DFT results

At the r²SCAN+rVV10 level, cubic LaAlO3 (110)/δ-NbN (100) (remark: an idealized interface; this method failed its lab check) shows a relaxed-ion A/C of the interface of -0.3 m²/F and an additional equivalent oxide thickness (EOT) including ionic relaxation of -0.1 Å.

According to r²SCAN+rVV10, ZnSe (110)/hexagonal BN (0001) has an interface separation energy of 0.24 J/m^2, a shortest nearest-neighbor distance across the interface of 3.37 Å and an interface dipole barrier of 0.20 eV.